Computed values

With PBEsol, we obtain for LaMnSbO6 (space group P312) (-1% biaxial strain in the (0001) plane) a largest spin moment on one atom of 2.684 μB, a magnetocrystalline anisotropy (positive for an easy axis) of -0.002 meV/atom, a magnetocrystalline anisotropy per volume (positive for an easy axis) of -0.019 MJ/m³, an orbital moment of the most magnetic element of -0.022 μB, an energy relative to the unstrained cell of 2.397 meV/atom and a mean in-plane stress, positive in tension of -2.867 GPa.
With r²SCAN, we obtain for chromium monoxide (space group P42/mmc) (under biaxial strain of -2.4% in the (001) plane) a largest spin moment on one atom of 3.362 μB, an energy relative to the unstrained cell of 8.144 meV/atom and a mean in-plane stress, positive in tension of -4.402 GPa.
Calculations on Ba2MnIn2O6 (space group R-3m) with PBEsol yield a largest spin moment on one atom of 2.799 μB.
With PBEsol, we obtain for MnMoIr6 (space group P-6m2) (parallel spin alignment) a largest spin moment on one atom of 2.532 μB, a density of states within about 0.4 eV of the Fermi level of 0.796 states/eV per atom and a spin polarisation near the Fermi level of 36.82 %.
Calculations on ZrVSi2O7 (space group C2) (alternating spin-up and spin-down (010) planes) with mBEEF yield a largest spin moment on one atom of 2.669 μB.
With HISS, we obtain for BaSrCaFeO6 (space group P42/mmc) a largest spin moment on one atom of 2.691 μB.
Calculations on NiGa2S4 (space group C2/m) (-1.5% biaxial strain in the (001) plane) with HSE06+D3(BJ) yield a largest spin moment on one atom of 1.466 μB.
With HSE06, we obtain for neptunium(III) bromide (space group P63/m) a largest spin moment on one atom of 3.970 μB.